Calculated properties

Calculations on F bound to a monovacancy in Hf (hafnium metal) in P6<sub>3</sub>/mmc (vacancies in thermal equilibrium, F<sub>2</sub> partial pressure of 1 bar, neglecting compound formation) with RPBE on rescaled r2SCAN geometries (remark: not checked against measurements; beyond the dilute limit, so only a formal value) yield a base-10 logarithm of the solid solubility of fluorine at 100 °C in atoms per matrix atom of 18.3, a base-10 logarithm of the solid solubility of fluorine at 400 °C in atoms per matrix atom of 8.7 and a base-10 logarithm of the solid solubility of fluorine at 800 °C in atoms per matrix atom of 4.3.